SiH₂Cl₂* → SiHCl₂* + H* on Cl-precovered, Si-terminated Mo₃Si(110) (8.9 Cl/nm²), 1.35 nm² cell by optB88-vdW//rev-vdW-DF2 (remark: the same calculation in rev-vdW-DF2 missed its lab check on clean surfaces' barriers; the layer rearranges into a higher form than its reference, and a lower one may exist; the barrier may be too low, as DFT didn't follow the whole path) => reverse activation barrier from the separately adsorbed products 0.98 eV
bond cleavage in HCOOH* yielding HCOO* and H* on the (10-15) facet of Ru after preadsorption of 1.8 C5H4Et per nm², 1.69 nm² cell by r2SCAN+rVV10//rev-vdW-DF2 (remark: the same calculation in rev-vdW-DF2 missed its lab check on clean surfaces' barriers) => reverse activation barrier from the separately adsorbed products 2.09 eV
reaction Si₂H₆* → SiH₃SiH₂* + H* on Ru/Si-terminated CsCl-type RuSi(110) with 2.1 trimethylenemethane (tmm) per nm² preadsorbed, 0.97 nm² cell, tmm: trimethylenemethane by RPBE//rev-vdW-DF2 (remark: a bond is so stretched that an adsorbate may be little more than its pieces) => reverse activation barrier from the separately adsorbed products 0.74 eV
elementary step NiCl₂* → NiCl* + Cl* on δ-phase Ni₂Si(100) in the b < a < c axis setting (Ni termination) with I pre-adsorbed at 5.7 per nm², 1.05 nm² cell by optB88-vdW//rev-vdW-DF2 (remark: the same calculation in rev-vdW-DF2 missed its lab check on clean surfaces' barriers; the barrier may be too low, as DFT didn't follow the whole path) => reverse activation barrier from the separately adsorbed products 0.94 eV, energy of the transition state relative to the gas-phase reactant -2.62 eV, energy of the transition state less that on the clean surface, both relative to the gas 0.92 eV